Simulation summary

monoclinic HfZr₂TiSO₇ in C2, monoclinic
functional: WC
remark: doubtful: the cell and its end members may not have kept one structure
alloy formation enthalpy from the C222 parent compounds HfZr₂TiO₈ and HfZr₂TiS₈: 141.2 meV atom⁻¹